Simulation summary

At the r²SCAN shifted to the HSE06 gap level, CaZnSi3O8 [P-1] shows a principal refractive index at 589 nm (30° from a) of 1.59, a refractive index n at 30° from [010] (λ = 589 nm) of 1.61 and a n(589 nm) at 56° from c of 1.62.
At the r²SCAN shifted to the HSE06 gap level, triclinic Na4NpO4(OH)3·2H2O [P-1, triclinic] shows a n(589 nm) at 28° from c of 1.56, a refractive index n at 57° from [010] (λ = 589 nm) of 1.72 and a principal refractive index at 589 nm (28° from a) of 1.73.
According to r²SCAN+rVV10 shifted to the HSE06 gap, SrCuScTe3 [P21/m] has a principal refractive index at 589 nm (37° from a) of 3.22, a refractive index along the b axis at 589 nm of 3.77 and a n(589 nm) at 51° from c of 4.19.
At the r²SCAN+rVV10 shifted to the HSE06 gap level, monoclinic TlMnTiTe3 [P2_1/m, monoclinic] shows a refractive index along the b axis at 589 nm of 3.63, a principal refractive index at 589 nm (24° from a) of 3.51 and a n(589 nm) at 38° from c of 3.82.